Calculated properties

r2SCAN+rVV10 predicts that a Ru substitutional on Ti in A15 AuTi$_{3}$ (1/24 substitution) has a substitution energy of -0.58 eV. HSE06 gives the (100) surface of La2Ir2Cu in Immm (8.6 Å film) (remark: doubtful: it includes the strain energy of another functional's geometry) a γ$_{surf}$ of 1.11 J m⁻². HSE06 gives a neutral N interstitial in Zr$_{8}$C$_{3}$N$_{4}$ in C2/m, monoclinic (30-atom supercell) a DOS within ~0.4 eV of E$_{F}$ of 0.234 states/eV per atom. r2SCAN+SOC predicts that BeCdSe2 in Pmn21 has a computed lowest direct band-gap energy E$_{dir}$ of 1.929 eV. r2SCAN+rVV10 gives NaK$_{4}$At$_{5}$ in R$\bar{3}$m, rhombohedral a computed VBM–CBM gap of 3.45 eV. PBEsol predicts that AcHO$_{2}$(010) in P2$_{1}$/m, monoclinic (film thickness 12.2 Å) has an E$_{vac}$ − E$_{CBM}$ of 1.25 eV. r2SCAN predicts that a Zr substitutional on Hf in hafnium ruthenium iron carbide (HfRu$_{2}$FeC) in P2/m, monoclinic (1/6 substitution) has an a of 3.837 Å, a cell parameter along the b axis of 4.056 Å, a c-axis length of 4.056 Å, an average distance from the impurity site to the 12 nearest atoms of 2.823 Å and a relative change in mean atomic volume of 0.172 %. HISS predicts that a neutral Cu vacancy (next to 6 Cu and 6 Pt) in Pt2Cu3 in P42/m (40-atom cell) has a DOS within ~0.4 eV of E$_{F}$ of 0.325 states/eV per atom. PBEsol gives IrCo$_{2}$Ga intermetallic in F$\bar{4}$3m, cubic a magnetic moment of 0.85 Bohr magnetons per atom. PBEsol gives an Ag substitutional on Hg (site 2 of 2) in copper mercury gallium sulfide (CuHg$_{2}$GaS$_{4}$) in I$\bar{4}$, tetragonal (Ag doping level: 25%) a computed gap between the highest occupied and lowest unoccupied levels of 0.000 eV and a computed max. energy gap near E$_{F}$ of 0.331 eV. mBJ predicts that sodium calcium indium fluoride (NaCaInF$_{6}$) in P3, trigonal has a computed VBM–CBM gap of 7.71 eV. optB88-vdW gives the (010) surface of Ba4Sr3Ca2 in C2/m (6.7 Å film) a work function Φ of 2.63 eV. vdW-DF2 predicts that a slab model of the (110) surface of TiRh$_{8}$ intermetallic (t$_{film}$ ≈ 11 Å, surface ∥ parent {100}_cubic, outermost Rh → Pd) has a DOS within ~0.2 eV of E$_{F}$ of 1.073 states/eV per atom. PBEsol gives sodium zinc arsenate(100) in I$\bar{4}$, tetragonal (film thickness 12.8 Å) a γ$_{surf}$ of 0.58 J m⁻². r2SCAN+SOC gives an Au substitutional on Zn (site 1 of 3) in Hf$_{6}$CuZn$_{5}$ intermetallic in C2/m, monoclinic (1/10 substitution) (remark: doubtful: it includes the strain energy of another functional's geometry) a substitution energy of -0.39 eV. r2SCAN gives In$_{3}$PAs$_{2}$(10$\bar{1}$0) in P$\bar{3}$m1, trigonal (film thickness 10.2 Å) a work function Φ of 4.64 eV. LDA predicts that a neutral vacant Ba site (site 2 of 2) in barium strontium lead selenide (Ba$_{2}$SrPbSe$_{4}$) in P2/m, monoclinic (vs. pure elements, 32 atoms/cell) (remark: doubtful: it includes the strain energy of another functional's geometry) has a formation energy of 7.51 eV. r2SCAN predicts that a Cd substitutional on Al in V$_{2}$Ir$_{3}$Al intermetallic in P4/mmm, tetragonal (1/4 substitution) has a DOS within ~0.4 eV of E$_{F}$ of 0.790 states/eV per atom. PBEsol predicts that CoPt2Al4 in R-3m has a DOS within ~0.2 eV of E$_{F}$ of 0.184 states/eV per atom, a Hill shear modulus of 85.20 GPa, a VRH-averaged elastic modulus E of 219.1 GPa, an elastic tensor component C$_{11}$ of 290.9 GPa, an elastic tensor component C$_{12}$ of 117.8 GPa and an elastic tensor component C$_{13}$ of 109.1 GPa. DD-PBE0 gives Zn4S3Te in Amm2 a computed max. energy gap near E$_{F}$ of 1.774 eV and a computed gap between the highest occupied and lowest unoccupied levels of 1.774 eV. HSE06 gives a Sn substitutional on Sb in hafnium indium antimonide (Hf$_{6}$InSb) in Pm$\bar{3}$, cubic (1/4 substitution) (remark: doubtful: it includes the strain energy of another functional's geometry) a substitution energy of 0.25 eV. PET-OMat-S (machine-learned potential) predicts that MgSc$_{5}$Cu$_{6}$ intermetallic in Immm, orthorhombic has a bulk modulus of 82 GPa. PBEsol predicts that palladium telluride (Pd$_{3}$Te$_{2}$) in Cmcm, orthorhombic has a volume per atom of 19.2 Å3/atom. r2SCAN gives Hf$_{6}$NO in R$\bar{3}$, rhombohedral a volume per atom of 17.2 Å3/atom. LDA gives a neutral Al-on-Ag antisite (next to 6 Ag, 1 Al and 7 Mg) in Mg3Ag4Al in R-3m (32-atom cell) a DOS within ~0.4 eV of E$_{F}$ of 0.247 states/eV per atom. r2SCAN+D3(BJ)+SOC predicts that SrCaAuAl in Amm2 (remark: doubtful: it includes the strain energy of another functional's geometry) has a ΔE$_{f}$ of -0.51 eV per atom. r2SCAN+rVV10 gives Zr substituting for La in LaCoIn5 in P4/mmm (1 in 4) a substitution energy of 1.13 eV. HSE06 predicts that W substituting for Mo in Hf2MoO6 in P-1 (1 in 4) (remark: doubtful: the cell's symmetry or starting geometry may have kept it from a lower structure) has a computed max. energy gap near E$_{F}$ of 1.375 eV and a computed gap between the highest occupied and lowest unoccupied levels of 0.149 eV. PBEsol predicts that cesium silver bromide (CsAg$_{2}$Br$_{3}$) in Cmcm, orthorhombic has a computed max. energy gap near E$_{F}$ of 2.084 eV and a computed gap between the highest occupied and lowest unoccupied levels of 2.084 eV. r2SCAN gives Cd substituting for Al in LuAlB2O6 in R-3 (1 in 4) a M$_{tot}$ per cell of 1 Bohr magnetons and a largest on-site spin moment of 0.094 Bohr magnetons. PET-OMAD-S (machine-learned potential) predicts that a neutral vacant Ag site in Ca$_{2}$Pd$_{3}$Ag intermetallic in P6$_{3}$/mmc, hexagonal (vs. pure elements, 36 atoms/cell) has a formation energy of 1.15 eV. r2SCAN predicts that the (100) surface plane of zirconium antimonide (Zr$_{2}$Sb) in I4/mmm, tetragonal (film thickness 6.1 Å) has a work function Φ of 3.56 eV.